{"compound": "SnGe7", "space_group": "Pmm2", "system": "antimony incorporated on the tin sublattice (SbSn), 1 in 4", "method": "DFT-LDA", "remark": "doubtful", "substitution energy [eV]": 0.39}
{"compound": "In2Te2S", "space_group": "Cm", "system": "tin incorporated on the indium sublattice (SnIn) (next to 1 S and 3 Te), 1 in 12", "method": "DFT-LDA", "remark": "doubtful: it includes the strain energy of another functional's geometry", "substitution energy [eV]": 0.99}
{"compound": "LiAsSe2", "space_group": "C2/m", "system": "silicon incorporated on the arsenic sublattice (SiAs), 1 in 8", "method": "PET-OMAD-S (machine-learned potential)", "substitution energy [eV]": -0.10}
{"compound": "ferroelectric lithium niobate", "system": "cobalt incorporated on the lithium sublattice (CoLi), 1 in 8", "method": "GGA-PBEsol", "substitution energy [eV]": 3.83}
{"compound": "PtSnS4", "space_group": "P3m1", "system": "bismuth incorporated on the tin sublattice (BiSn) (site 1 of 2), 1 in 6", "method": "MACE-MPA-0+D3(BJ) (machine-learned potential)", "substitution energy [eV]": 1.22}
{"compound": "boron phosphide", "space_group": "R3m", "system": "oxygen incorporated on the phosphorus sublattice (OP), 1 in 25", "method": "rVV10", "substitution energy [eV]": -0.16}
{"compound": "HfSn4S7Se3", "space_group": "P1", "system": "As substituting for Se (site 1 of 3), 1 in 6", "method": "PET-OMat-S+D3(BJ) (machine-learned potential)", "substitution energy [eV]": 1.45}
{"compound": "InSb3Te6", "space_group": "R3m", "system": "As substituting for Te (site 2 of 6), 1 in 24", "method": "PBE+D3(BJ)", "substitution energy [eV]": 0.53}
{"compound": "VHfS4", "space_group": "P-3m1", "system": "tantalum incorporated on the hafnium sublattice (Ta(Hf)), 1 in 4", "method": "PBE+D3(BJ)", "substitution energy [eV]": 1.30}
{"compound": "MoS2", "system": "P substituting for S in a sheet, 1 in 24", "method": "PET-OMat-S (machine-learned potential)", "substitution energy [eV]": 1.27}
{"compound": "AlSrSi", "space_group": "P-6m2", "system": "antimony incorporated on the silicon sublattice (SbSi), 1 in 8", "method": "SCAN", "remark": "doubtful: it includes the strain energy of another functional's geometry", "substitution energy [eV]": 0.09}
{"compound": "Zn6CdMgO8", "space_group": "Cm", "system": "nitrogen incorporated on the oxygen sublattice (NO) (site 2 of 6), 1 in 16", "method": "PBE+D3(BJ)", "remark": "doubtful: it includes the strain energy of another functional's geometry", "substitution energy [eV]": 4.68}